Simulation summary

amorphous HfO2 with 6.7 OH per nm², reaction [C4H10O3Si]H* + Hf(NMe2)4 → [C4H10O3Si]Hf(NMe2)3* + HNMe2 (Hf(NMe2)4 = tetrakis(dimethylamido)hafnium) at a full inhibitor layer of butyltrihydroxysilane (bound by Si(nBu)(OH)3 + OH* → SiC4H11O3* + H2O; 4.2 per nm²), less one molecule per cell,, 1.19 nm² cell, gas at 10 Pa
functional: transition-state theory on optB88-vdW//r2SCAN+rVV10
remark: not checked against measurements; one patch of a glass that a learned potential made; the reference layer relaxed to a lower form; with estimated vibrations
Arrhenius activation energy for reaction from the adsorbed state (250 °C): 0.09 eV
log10(k/s⁻¹) from the adsorbed state at 250 °C: 9.5
log10(k_rev/s⁻¹) at 250 °C: 7.3
log10 γ (γ = reaction probability per collision) at 250 °C: 0.0